Computed values

[DD-PBE0 on HSE06 geometries] sinoite (disilicon dinitride oxide), carbon at the nitrogen position paired with antisite nitrogen on the oxygen sublattice (C_N–N_O), q = -1, S = 1/2, approximately C1 symmetry: net spin on all the C atoms = 0.77 electrons, net spin on all the N atoms = 0.14 electrons, net spin on all the O atoms = 0.04 electrons, net spin on all the Si atoms = 0.06 electrons
[PBEsol on HSE06 geometries] baddeleyite (zirconium(IV) oxide), carbon at the oxygen position paired with chlorine at the oxygen position (C_O–Cl_O), 0 charge state, spin-1/2, at O sites with 4 and 3 Zr neighbors at average distances of 2.21 and 2.09 Å respectively, near-C1 symmetry (remark: this charge is never the stable one): net spin on all the C atoms = 0.60 electrons, net spin on all the Cl atoms = 0.11 electrons, net spin on all the O atoms = 0.13 electrons, net spin on all the Zr atoms = 0.16 electrons